Simulation summary

SrPbHfTiO6 (I-4)
functional: PBEsol
remark: doubtful: it includes the strain energy of another functional's geometry
mixing energy relative to Sr2HfTiO6 and Pb2HfTiO6 in the I4/m structure: -1.144 meV/atom